Simulation summary

crystal & symmetry & case & method & remark & result & experiment \\
\hline
trigonal ordered WS0.75Se1.25 & No. 156 & P3m1 order with 30% unlike pairs & PET-OMAD-S+D3(BJ) (machine-learned potential) & - & cell volume per atom 18 Å^3/atom & - \\
trigonal Al2CS & No. 156 & - & HSE06 & - & calculated direct gap Eg,dir 3.228 eV & - \\
orthorhombic AlB4Zr & No. 47 & - & PBE & - & cell volume per atom 9 Å^3/atom & - \\
rhombohedral GaInSeTe & No. 160 & - & LDA & - & ΔEf -0.4 eV per atom & - \\
hexagonal ErGa2 & No. 191 & - & PBEsol & - & magnetic moment per atom 0.8 μ_B/atom & - \\
zinc-blende CdS & - & -3% biaxial strain in the (111) plane & TPSS & - & CBM effective mass 0.13 mₑ & unstrained CdS (P63mc): electron mass 0.2 m_e (0 K) \\
rhombohedral ordered AlP0.5As0.5 & No. 160 & -1.5% uniaxial strain along [1-100], other dimensions held & GW (G0W0@PBE) & - & calculated energy gap 1.9 eV & - \\
tetragonal FeNiSe2 & No. 115 & - & rev-vdW-DF2 & not the ground state & cell volume per atom 18 Å^3/atom & - \\
tetragonal CuN2RbTi & No. 115 & +1.5% uniaxial strain along [100] & r²SCAN & - & cell volume per atom 17 Å^3/atom & - \\
trigonal S3SnTeZr & No. 156 & -0.5% biaxial strain in the (0001) plane & PBE+D3(BJ) & - & lattice strain Δd/d0 of the (0001) planes 0.373 % & - \\
orthorhombic N5Nb2Ru2Zr & No. 44 & at 15 GPa & PBE & - & cell volume per atom 10 Å^3/atom & - \\
orthorhombic MgPb2Se2Te & No. 44 & -0.75% biaxial strain in the (010) plane & GLLB-SC & - & calculated direct gap Eg,dir 1.590 eV & - \\